DFT-PBEsol run on Mg2PdAu3Zn10 [Cm] (remark: doubtful) finished: ΔE_mix vs. Immm MgPd2Zn5 and Immm MgAu2Zn5 = 3.407 meV/atom